First-principles data

DFT (r2SCAN) gives La3Ni2Ga2 (Pbcm) a principal EFG component Vzz at the Ni site of 8.21 ×10²¹ V/m², a (Vxx − Vyy)/Vzz at the Ni site of 0.11, an abs(CQ) for Ni of 32.2 MHz and a highest Ni NQR frequency of 16.1 MHz. r²SCAN+rVV10 predicts that C12H14N2O7S (P-1) has a principal EFG component Vzz at the S site of 2.05 ×10²¹ V/m², a (Vxx − Vyy)/Vzz at the S site of 0.84, an abs(CQ) for S of 3.45 MHz and a highest S NQR frequency of 1.91 MHz. r²SCAN+rVV10 predicts that AgAlCl5 (C2/c) has a principal EFG component Vzz at the Ag site of -6.03 ×10²¹ V/m², a (Vxx − Vyy)/Vzz at the Ag site of 0.21, a principal EFG component Vzz at the Al site of -1.48 ×10²¹ V/m², a (Vxx − Vyy)/Vzz at the Al site of 0.41, an abs(CQ) for Al of 5.25 MHz and a highest Al NQR frequency of 1.53 MHz. DFT (r2SCAN) predicts that Na2Ag2HfSe4 (C2/m) has a principal EFG component Vzz at the Na site of 0.67 ×10²¹ V/m², a (Vxx − Vyy)/Vzz at the Na site of 0.53, an abs(CQ) for Na of 1.68 MHz, a highest Na NQR frequency of 0.875 MHz, a principal EFG component Vzz at the Ag site of -2.59 ×10²¹ V/m² and a (Vxx − Vyy)/Vzz at the Ag site of 0.29. DFT (r2SCAN) gives Sr2Zn4AlSi3 (P-4m2) a principal EFG component Vzz at the Sr site of 2.72 ×10²¹ V/m², a (Vxx − Vyy)/Vzz at the Sr site of 0.61, an abs(CQ) for Sr of 20.0 MHz, a highest Sr NQR frequency of 3.24 MHz, a principal EFG component Vzz at the Al site of -3.59 ×10²¹ V/m² and a (Vxx − Vyy)/Vzz at the Al site of 0.00. r²SCAN+U predicts that Fe2V3Sb(PO4)6 (P1) has a principal EFG component Vzz at the Sb site of 2.30 ×10²¹ V/m², a (Vxx − Vyy)/Vzz at the Sb site of 0.66, an abs(CQ) for Sb of 30.2 MHz and a highest Sb NQR frequency of 8.45 MHz. DFT (r2SCAN) gives HfTi3N2 (Amm2) a principal EFG component Vzz at the Hf site of 21.2 ×10²¹ V/m², a (Vxx − Vyy)/Vzz at the Hf site of 0.48, an abs(CQ) for Hf of 1730 MHz and a highest Hf NQR frequency of 362 MHz. r²SCAN+rVV10 gives AuIBr (P-1) a principal EFG component Vzz at the I site of -69.3 ×10²¹ V/m², a (Vxx − Vyy)/Vzz at the I site of 0.21, an abs(CQ) for I of 1153 MHz, a highest I NQR frequency of 343 MHz, a principal EFG component Vzz at the Br site of 33.7 ×10²¹ V/m² and a (Vxx − Vyy)/Vzz at the Br site of 0.96. r²SCAN+rVV10 predicts that K2LiInBr6 (P2_1/c) has a principal EFG component Vzz at the K site of -0.56 ×10²¹ V/m², a (Vxx − Vyy)/Vzz at the K site of 0.48, an abs(CQ) for K of 0.816 MHz, a highest K NQR frequency of 0.423 MHz, a principal EFG component Vzz at the Li site of 0.013 ×10²¹ V/m² and a (Vxx − Vyy)/Vzz at the Li site of 0.71. DFT (r2SCAN) predicts that La(SeO3)Cl (Pnma) has a principal EFG component Vzz at the La site of -8.02 ×10²¹ V/m², a (Vxx − Vyy)/Vzz at the La site of 0.86, an abs(CQ) for La of 39.9 MHz, a highest La NQR frequency of 7.88 MHz, a principal EFG component Vzz at the Se site of -36.0 ×10²¹ V/m² and a (Vxx − Vyy)/Vzz at the Se site of 0.16. r²SCAN+rVV10 gives La4Sb2N (I4/mmm) a principal EFG component Vzz at the Sb site of -5.36 ×10²¹ V/m², a (Vxx − Vyy)/Vzz at the Sb site of 0.00, an abs(CQ) for Sb of 70.4 MHz, a highest Sb NQR frequency of 21.1 MHz, a principal EFG component Vzz at the N site of 4.89 ×10²¹ V/m² and a (Vxx − Vyy)/Vzz at the N site of 0.00. DFT (r2SCAN) gives K2Li2GeO4 (P-1) a principal EFG component Vzz at the Ge site of -5.66 ×10²¹ V/m², a (Vxx − Vyy)/Vzz at the Ge site of 0.88, an abs(CQ) for Ge of 26.8 MHz and a highest Ge NQR frequency of 4.18 MHz. r²SCAN+U predicts that SrEuNiO2Br2 (I4mm) has a principal EFG component Vzz at the Sr site of 2.49 ×10²¹ V/m², a (Vxx − Vyy)/Vzz at the Sr site of 0.03, an abs(CQ) for Sr of 18.3 MHz, a highest Sr NQR frequency of 3.06 MHz, a principal EFG component Vzz at the Eu site of 7.69 ×10²¹ V/m² and a (Vxx − Vyy)/Vzz at the Eu site of 0.51. DFT (r2SCAN) predicts that ScIn2 (Pnma) has a principal EFG component Vzz at the Sc site of -0.65 ×10²¹ V/m², a (Vxx − Vyy)/Vzz at the Sc site of 0.50, an abs(CQ) for Sc of 3.43 MHz and a highest Sc NQR frequency of 0.717 MHz. r²SCAN+U gives Na2Co(CO3)(SO4) (P2_1) a principal EFG component Vzz at the Co site of 9.54 ×10²¹ V/m², a (Vxx − Vyy)/Vzz at the Co site of 0.46, an abs(CQ) for Co of 96.9 MHz, a highest Co NQR frequency of 20.3 MHz, a principal EFG component Vzz at the C site of 3.04 ×10²¹ V/m² and a (Vxx − Vyy)/Vzz at the C site of 0.30. DFT (r2SCAN) gives SmScO3 (Pnma) a principal EFG component Vzz at the Sc site of -1.01 ×10²¹ V/m², a (Vxx − Vyy)/Vzz at the Sc site of 0.81, an abs(CQ) for Sc of 5.38 MHz and a highest Sc NQR frequency of 1.07 MHz. DFT (r2SCAN) gives Ti2Ni2Zn3 (R-3m) a principal EFG component Vzz at the Ti site of 4.61 ×10²¹ V/m², a (Vxx − Vyy)/Vzz at the Ti site of 0.00, an abs(CQ) for Ti of 27.6 MHz, a highest Ti NQR frequency of 5.90 MHz, a principal EFG component Vzz at the Ni site of 0.08 ×10²¹ V/m² and a (Vxx − Vyy)/Vzz at the Ni site of 0.00. r²SCAN+rVV10 gives LuHCl (R-3m) a principal EFG component Vzz at the Lu site of 1.18 ×10²¹ V/m², a (Vxx − Vyy)/Vzz at the Lu site of 0.00, an abs(CQ) for Lu of 99.3 MHz, a highest Lu NQR frequency of 21.3 MHz, a principal EFG component Vzz at the H site of 0.03 ×10²¹ V/m² and a principal EFG component Vzz at the Cl site of 0.18 ×10²¹ V/m². DFT (r2SCAN) predicts that Y3RhCu2 (P4/mmm) has a principal EFG component Vzz at the Rh site of -1.41 ×10²¹ V/m², a (Vxx − Vyy)/Vzz at the Rh site of 0.00, a principal EFG component Vzz at the Cu site of 0.41 ×10²¹ V/m², a (Vxx − Vyy)/Vzz at the Cu site of 0.00, an abs(CQ) for Cu of 2.19 MHz and a highest Cu NQR frequency of 1.09 MHz. r²SCAN+U+rVV10 gives Ca3VI8 (R-3m) a principal EFG component Vzz at the Ca site of 0.63 ×10²¹ V/m², a (Vxx − Vyy)/Vzz at the Ca site of 0.04, an abs(CQ) for Ca of 0.625 MHz, a highest Ca NQR frequency of 0.134 MHz, a principal EFG component Vzz at the V site of -0.24 ×10²¹ V/m² and a (Vxx − Vyy)/Vzz at the V site of 0.02. DFT (r2SCAN) predicts that TlInRe2O8 (P-3m1) has a principal EFG component Vzz at the Tl site of -11.1 ×10²¹ V/m², a (Vxx − Vyy)/Vzz at the Tl site of 0.00, a principal EFG component Vzz at the In site of -3.27 ×10²¹ V/m², a (Vxx − Vyy)/Vzz at the In site of 0.00, an abs(CQ) for In of 61.0 MHz and a highest In NQR frequency of 10.2 MHz. DFT (r2SCAN) predicts that Mn2Ni9As (P4/mmm) has a principal EFG component Vzz at the Mn site of 0.36 ×10²¹ V/m², a (Vxx − Vyy)/Vzz at the Mn site of 0.00, an abs(CQ) for Mn of 2.84 MHz, a highest Mn NQR frequency of 0.853 MHz, a principal EFG component Vzz at the As site of 1.95 ×10²¹ V/m² and a (Vxx − Vyy)/Vzz at the As site of 0.00. DFT (r2SCAN) gives Ba2Zn3Ga2 (C2/m) a principal EFG component Vzz at the Ba site of -6.98 ×10²¹ V/m², a (Vxx − Vyy)/Vzz at the Ba site of 0.26, an abs(CQ) for Ba of 39.8 MHz, a highest Ba NQR frequency of 20.1 MHz, a principal EFG component Vzz at the Ga site of 3.67 ×10²¹ V/m² and a (Vxx − Vyy)/Vzz at the Ga site of 0.11. DFT (r2SCAN) gives YAgSnS4 (Imma) a principal EFG component Vzz at the Ag site of 1.80 ×10²¹ V/m², a (Vxx − Vyy)/Vzz at the Ag site of 0.46, a principal EFG component Vzz at the Y site of 4.70 ×10²¹ V/m², a (Vxx − Vyy)/Vzz at the Y site of 0.72, a principal EFG component Vzz at the Sn site of -4.28 ×10²¹ V/m² and a (Vxx − Vyy)/Vzz at the Sn site of 0.59.